compound  case  functional  remark  result
Cu atom inserted into amorphous Na2Si2O5  0 charge state, average over supercells  r2SCAN  a learned potential made the glass; charge or spin leaves the guest in some cells  Bader charge of Cu (at the transition state of migration) 0.32 e; net spin moment (at the transition state of migration) 1 μB; distance from Cu to its nearest atom (at the transition state of migration) 1.92 Å; strain energy of the glass (at the transition state of migration) 1.21 eV
adsorbate-free Cu (111) facet  surface Cu atom (bonded to 9 Cu, and to C and Fe of the adsorbate; level with the adsorbate-free surface's top heavy atom; one of 2 alike) beside reacted Fe(CO)5 (split into C4FeO4 (on Cu) and CO (on Cu)), surface coverage 1.14 nm⁻²  r2SCAN on r2SCAN+rVV10 geometries  other products may be lower  Bader charge of Cu (ground state) 0.04 e; Bader charge of Cu (with the core hole, counting its charge) 0.54 e